Computed values

Task: estimate the r²SCAN+rVV10 on r²SCAN geometries result for one impact of a neutral 35 eV Ar atom on Cl-terminated Si(100)-(2×1) (one Cl per dimer atom) (incident along the normal, aimed at a point 0.1 Å from the highest atom, which is Cl, on a line that passes 0.10 Å from Cl 1.9 Å above the top and 0.67 Å from Si at the top, slab at 0 K, at the moment of the greatest force on the projectile) (remark: not checked against measurements; one trajectory, not a mean).
Answer: PE vs. resting slab + distant projectile 18.69 eV

Task: estimate the r²SCAN result for one impact of a neutral 15 eV He atom on bare W(100) (incident along the normal, on a line that passes 0.90 Å from W at the top and 1.31 Å from W 1.5 Å below the top, slab at 0 K, at the moment of the greatest force on the projectile) (remark: not checked against measurements; one trajectory, not a mean).
Answer: PE vs. resting slab + distant projectile 8.92 eV

Q: What does RPBE on r²SCAN geometries give for one impact of a neutral 6.8 eV Xe atom on bare (111) face of Pt (polar angle of incidence 30°, impact parameters of 1.34 Å and 1.09 Å with respect to two first-layer Pt atoms, surface temperature 0 K, evaluated when the force on the projectile peaks) (remark: not checked against measurements; one trajectory, not a mean)?
A: The PE vs. resting slab + distant projectile is 3.94 eV.

Q: What does r²SCAN give for one impact of a neutral 50 eV Ar atom on initially bare Cu(111), after adding 9.1 Cl per nm² (incident along the normal, aimed at a point 0.1 Å from the middle of the widest gap between the top atoms, on a line that passes 0.09 Å from Cu 0.5 Å below the top and 1.39 Å from Cu 2.5 Å below the top, slab at 0 K, at the moment of the greatest force on the projectile) (remark: not checked against measurements; the pseudopotentials make the closest collision's repulsion too high; one trajectory, not a mean)?
A: The PE vs. resting slab + distant projectile is 32.27 eV.

Task: estimate the PBEsol on r²SCAN geometries result for one impact of a neutral 25 eV Ar atom on bare monoclinic HfO2(-111) (incident along the normal, aimed at a point 0.1 Å from the highest Hf atom, on a line that passes 1.69 Å from O at the top and 0.10 Å from Hf 0.9 Å below the top, slab at 0 K, at the moment of the greatest force on the projectile) (remark: not checked against measurements; one trajectory, not a mean).
Answer: PE vs. resting slab + distant projectile 19.88 eV

Q: What does PBEsol on r²SCAN geometries give for one impact of a neutral 25 eV Ar atom on clean Si0.5Ge0.5(100)-p(2×2) surface with buckled dimers (incident along the normal, aimed at a point 0.1 Å from the middle of the widest gap between the top atoms, on a line that passes 0.51 Å from Ge 2.9 Å below the top and 1.52 Å from Ge 4.3 Å below the top, slab at 0 K, at the moment of the greatest force on the projectile) (remark: not checked against measurements; one trajectory, not a mean)?
A: The PE vs. resting slab + distant projectile is 14.47 eV.

Q: What does r²SCAN+rVV10 on r²SCAN geometries give for one impact of a neutral 14 eV Ar atom on graphite (0001) (polar angle of incidence 45°, impact parameters of 1.47 Å and 0.92 Å with respect to two first-layer C atoms, surface temperature 0 K, evaluated when the force on the projectile peaks) (remark: not checked against measurements; one trajectory, not a mean)?
A: The PE vs. resting slab + distant projectile is 4.56 eV.